We ran LAK on r2SCAN geometries on 4H-SiC (P63mc) with Tl on 2.78% of the C sites (1.3×10²¹ cm⁻³) (periodic array of neutral dopants, site beside 4 Si (hexagonal), at the undoped r2SCAN lattice, site symmetry 3m, no spin-orbit coupling) (remark: not checked against measurements; another form is close in energy, and other methods may prefer it) and found that its calculated mean energy of the third-lowest majority-spin in-gap impurity band relative to the VBM is 1.91 eV, its calculated bottom of the third-lowest majority-spin impurity band in the gap (above the valence band edge) is 1.53 eV, its calculated top of the third-lowest majority-spin impurity band in the gap (above the valence band edge) is 2.20 eV, its f_occ of the third-lowest majority-spin impurity band in the gap is 98 %, its share on Tl of the third-lowest majority-spin impurity band in the gap is 31 % and its share on Tl's neighbors of the third-lowest majority-spin impurity band in the gap is 25 %.

We ran r2SCAN+rVV10 on C₂H₄ on the bare (111) surface of bixbyite Y₂O₃ (0.52 intact molecules per nm²) and found that its shortest adsorbate–surface C–Y distance is 3.00 Å, its largest adsorption-induced change in C-C bond length is 0.007 Å and its largest Δd(C-H) on adsorption is 0.006 Å.

We ran G0W0@ωB97X-D3(BJ)//ωB97X-D3(BJ) on gaseous BCl(OtBu) (name: (tert-butoxo)chloroboron) (remark: not checked against measurements) and found that its vertical ionization energy from occupied level 7 (counted from the HOMO, degenerate levels as one) is 12.5 eV, its vertical ionization energy from occupied level 8 (counted from the HOMO, degenerate levels as one) is 13.5 eV, its vertical ionization energy from occupied level 9 (counted from the HOMO, degenerate levels as one) is 13.6 eV, its vertical ionization energy from occupied level 10 (counted from the HOMO, degenerate levels as one) is 14.0 eV, its vertical ionization energy from occupied level 11 (counted from the HOMO, degenerate levels as one) is 14.8 eV and its vertical ionization energy from occupied level 12 (counted from the HOMO, degenerate levels as one) is 15.2 eV.

We ran DFT-HSE06 on an Al atom (bonded to 4 O at 1.77 to 2.01 Å and 1 N at 2.01 Å; bonded to the added N; 0.1 Å into the amorphous InGa3Zn2O8 from the interface) at N on O's site with added H (charge 0; 1.0 Å into the amorphous InGa3Zn2O8 from the interface) in a stack of a-Al₂O₃/a-InGa₃Zn₂O₈ stack (remark: one small model of the interface) and found that its ground-state IAO charge of Al is 1.24 e.

When the reaction W-O + HCl → W-Cl + H-O of one molecule with one W-O bond in WO₃ glass (at one 1.7 Å bond picked for a low transition state, with the attacked W bonded to 4 O, and the leaving O to 1 W) is calculated with r2SCAN+rVV10 (remark: this method missed its lab check on reaction energies; a learned potential made the glass; other bonds change too; its cells are open ones, with large voids; the search is unsure in glasses with a metal; the molecule splits at another bond first; the attacked bond doesn't fully break), the Gibbs energy of reaction Δ_rG (25 °C, all partial pressures 1 bar) is -0.63 eV, the Gibbs energy of reaction Δ_rG (400 °C, all partial pressures 1 bar) is -0.05 eV and the Gibbs energy of reaction Δ_rG (900 °C, all partial pressures 1 bar) is 0.68 eV.

When an In atom (bonded to 5 O; to 6 O without the defect; 2.48 Å from the defect) at an O vacancy holding one H (charge +1; as H on metal; the missing O was bonded to 4 In; nearest metals In at 2.0 Å, In at 2.3 Å, In at 2.4 Å, In at 2.5 Å and In at 3.3 Å) in non-crystalline In-Ga oxide of metal composition In:Ga = 2:1 is calculated with DFT-r2SCAN (remark: such values missed their lab check, which had only other elements; a learned potential made the glass; includes a lasting rearrangement of the glass), the ¹¹⁵In NMR quadrupolar coupling parameter C_Q is -221 MHz and the asymmetry η_Q of the quadrupole coupling tensor is 0.35.

When missing O atom near the interface of a SiO₂ film on GaN(11̄00) (3.9 Å from interface 1 in a-SiO₂, coordinated by 2 Si) is calculated with DFT-HSE06 (remark: one site in one model; this method missed its lab check), the a_iso (29Si, atom with the most spin, q = +1) is -243.1 MHz.

We ran PBEsol ΔSCF on r2SCAN+rVV10 geometries on a Hf atom (bonded to 3 N and C, and to 3 Mo of the surface) of intact adsorbed HfCp(NMe2)3 on bare Mo(110) (coverage 0.89 per nm²) (remark: its lab check passed, but had no case like this; partly dissociated, with a bond stretched by over 18%; its calibration, in a metal, may not carry over; less sure for a transition metal in a compound) and found that its Hf 4f7/2 core-level binding energy relative to E_F (calibrated against one experimental peak) is 14.89 eV.

We ran DFT-HSE06 on N_O near the a-HfO₂/a-InGaZn₄O₇ interface (0.7 Å into the amorphous HfO2 from interface 2, at a site bonded to 3 Hf, Fermi level at the VBM of amorphous InGaZn4O7, against N2 molecules and O2 molecules) (remark: one site in one model; the defect moves or rebonds away from this site; not converged with the cell's size; its depth differs with its charge; not checked against measurements) and found that its defect formation energy E_f for q = +4 is -4.16 eV.

We ran r2SCAN with semicore states on an In atom (bonded to 5 O at 2.05 to 2.37 Å) in amorphous InGaZnO₄ generated with a cooling rate of 3 K/ps (quenched sample no. 6, free of defects) (remark: such values missed their lab check, which had only other elements; a learned potential made the glass) and found that its ¹¹⁵In NMR quadrupolar coupling parameter C_Q is -280 MHz.

We ran DD-RSH-CAM on Mg in an interstitial position in ordered AlSb₀.₁₂₅As₀.₈₇₅ (F4̄3m) (atomically ordered alloy) (remark: a lower state may be missing; the guest may have taken a host atom's site; this method missed its lab check) and found that its transition level ε(2+/0) measured from the VBM is 1.40 eV and its transition level ε(2+/0) measured down from the CBM is 0.38 eV.

When the gas-phase abstraction Rh(MeCp)(chd) + Cl → Rh(cyclo[C(CH2)CHCHCHCH])(chd) + HCl (chd: 1,3-cyclohexadiene) is calculated with ωB97X-D3(BJ), the Δ‡S at 298 K and 1 bar (doublet PES, referenced to separated reactants) is -136.5 J/(mol K) and the ZPVE term in the enthalpy barrier for the doublet channel with respect to infinitely separated reactants is -11.8 kJ/mol.

We ran rev-vdW-DF2 on the reaction Al(N(CH3)2)3* → Al(N(CH3)2)2* + N(CH3)2* on Al-terminated θ-CuAl2(001) precovered with 6.6 I per nm² (periodic surface cell of 1.83 square nanometres) (remark: this method missed its lab check on clean surfaces' barriers; the surface itself rearranges; only an estimate, as no saddle converged; it binds differently on the clean surface; further bonds break past the saddle) and found that its transition-state destabilisation relative to the clean surface, both energies referenced to the gas (positive = less stable) is 5.07 eV.

When an In atom (bonded to 6 O; 3.98 Å from the defect) at an O vacancy holding two H (charge +2; as one H on metal and a hydroxyl; the missing O was bonded to 2 In and 1 Ga; nearest metals Ga at 1.8 Å, In at 2.0 Å, In at 2.3 Å, In at 3.2 Å and In at 3.5 Å) in In-Ga-Zn oxide (amorphous, 10:1:1 metal atomic ratio) is calculated with LAK on r2SCAN geometries (remark: such values missed their lab check, which had only other elements; a learned potential made the glass), the ¹¹⁵In NMR quadrupolar coupling parameter C_Q is -226 MHz.

When a cluster of 4 Fe atoms on the bare AlN(101̄0) surface (energetically best mounded or standing shape) is calculated with r2SCAN+rVV10, the shortest Fe-Fe distance in the cluster is 2.31 Å, the nearest-neighbor distance to a surface N atom is 1.94 Å, the cluster net charge from Bader analysis is -0.02 e, the total Hirshfeld spin moment of the cluster is 12.1 μ_B and the adhesion energy relative to the free cluster frozen in its supported geometry (positive = bound) is 5.43 eV.

When the aqueous cleavage of the Zn-O bond of Zn(OH)(H2O)2-OSn(OH)3 (a cluster model of an oxide of In, Ga, Zn or Sn, such as IGZO or ITO) by HCl (3 further explicit waters, etchant at 1 mol/L, its parts already together, a path on which the metal first binds the new group) is calculated with PBE0-D3(BJ)/SMD//B3LYP-D4 (remark: this method missed its lab check; the change with temperature is unreliable; the metal has fewer neighbors than in many solids, so may react far more easily than its film; the metal may hold too few waters; ωB97M-V's barriers on metals are below measured ones; forms with a further bridge, which can be much lower, were left out), the log₁₀(k_TST/s⁻¹) per bond (80 °C, [preassociated etchant] = 1 M) is 8.5.

When aqueous [Co(C6H6NO6)(H2O)2]⁻ (octahedral, quartet, ligand bound by 1 amine N and 3 carboxyl O; ligand, in any protonation state: nitrilotriacetate) is calculated with B3LYP-D4/C-PCM with 12 explicit outer waters, the Co–O(ligand carboxyl) bond distance (mean) is 2.092 Å, the Co–N(ligand amine) distance (mean) is 2.200 Å, the average Co–O distance to the coordinated water molecules is 2.147 Å, the number of hydrogen bonds accepted from the solute by outer-shell water molecules is 4 and the count of accepted hydrogen bonds from outer-sphere water is 8.

When the band of the N-C stretch of CH2 bonded to C and N (mixed with the C-C stretch of CH3 bonded to C; the lower in wavenumber of 2 such; one mode per cell) at the reacting site after the step O-H* + Hf(NEtMe)4 → O-Hf(NEtMe)3* + HNEtMe on Q³ α-cristobalite SiO₂(101) surface (4.9 SiOH nm⁻²) (slab model with a cell area of 1.6 nm²) is calculated with r2SCAN+rVV10 (remark: such values missed their lab check in r2SCAN+rVV10; the product may have lower forms), the harmonic frequency is 866 1/cm.

We ran HISS on a pair made of O-site F and H in an interstitial position in alpha-Al₂O₃ (R3̄c) (spin state with total moment 1 μB for defect charge +3 and 0 μB for defect charge +2, metastable form of the defect at charge +3) (remark: the pair isn't bound at some charges; such barriers missed their lab check, and real ones can be far lower) and found that its classical hole capture barrier at charge +2 from the configuration coordinate diagram is 0.16 eV and its Marcus barrier for hole capture in charge state +2 is 0.16 eV.

We ran HSE06 on r2SCAN geometries on an O atom (bonded to 4 Zn; 3.69 Å from the defect) at interstitial H (charge +1; as a hydroxyl; nearest metals Zn at 2.3 Å, Zn at 2.5 Å, Zn at 2.5 Å, Zn at 2.6 Å and Ga at 2.8 Å) in In-Ga-Zn oxide (amorphous, 2:1:3 metal atomic ratio) (remark: such values missed their lab check; a learned potential made the glass) and found that its ¹⁷O NMR quadrupolar coupling parameter C_Q is -1.56 MHz.

We ran rev-vdW-DF2//r2SCAN+rVV10 on the reaction Ga* + 3 F* + Ga(NMe2)3(g) → GaF2(NMe2)(g) + GaF(NMe2)2(g) at the added Ga atom (originally bonded to 6 F) on GaF₃(011̄2) with a single extra GaF₃ formula unit (in-plane supercell area: 2.01 nm2) (remark: r2SCAN+rVV10 missed its lab check on which materials etch) and found that its ΔE_rxn per atom removed (overall reaction) is 1.65 eV.

We ran rev-vdW-DF2 on SiH₂I₂* → SiH₂I* + I* on the Si-terminated C54 TiSi₂(111) surface with 5.9 I/nm² preadsorbed (periodic surface cell of 1.36 square nanometres) (remark: the layer has a lower arrangement that the search missed; the surface itself rearranges) and found that its length of the breaking I-Si bond in the transition state is 2.82 Å, its abs(ν_imag) at the TS, rigid slab is 32 1/cm, its q_Bader(ads) at the TS is -0.27 e and its ZPVE correction to the forward barrier height is -0.03 eV.

When the reaction TiCpCl3* → TiCpCl2* + Cl* on Al-terminated Al3Ti(110) precovered with 7.1 CH3 per nm² (periodic surface cell of 1.4 square nanometres) is calculated with rev-vdW-DF2 (remark: this method missed its lab check on clean surfaces' barriers; an adsorbed state may be short-lived; the layer has a lower arrangement that the search missed; the saddle has no imaginary mode on a rigid slab; the program warned about an electronic state; the search may have missed a lower arrangement of the layer; the layer is metastable), the E_a from the adsorbed reactant is 0.97 eV.

When gaseous Sn(OH)(OiPr) (name: hydroxo(isopropoxo)tin) is calculated with binary-encounter-Bethe (BEB) theory on G0W0 levels//ωB97X-D3(BJ) (remark: not checked against measurements), the total electron ionization cross section at 70 eV is 16.5 Å², the total electron ionization cross section at 100 eV is 16.2 Å², the total electron ionization cross section at 200 eV is 12.9 Å², the total electron ionization cross section at 500 eV is 7.61 Å² and the total electron ionization cross section at 1000 eV is 4.62 Å².